First-principles data

When the reaction MoI4* + H* → MoI3* + HI* on Mo/Si-terminated tetragonal MoSi2(110) is calculated with RPBE//rev-vdW-DF2 (remark: no saddle, and the path may rise further), the energy of the proposed path's top above the separately adsorbed reactants is 1.43 eV.

When *Al(C2H5)3Cl + *RuCl3 → *Al(C2H5)2Cl + *Ru(C2H5)Cl3 on the mixed Al/Ru-terminated RuAl(110) surface is calculated with optB88-vdW//rev-vdW-DF2 (remark: the same calculation in rev-vdW-DF2 missed its lab check; a bond is so stretched that an adsorbate may be little more than its pieces; the barrier may be far too high, as the path may not begin at the reactant's lowest pose; no saddle, as the path falls straight to the products), the energy of the proposed path's top above the separately adsorbed reactants is 0.17 eV.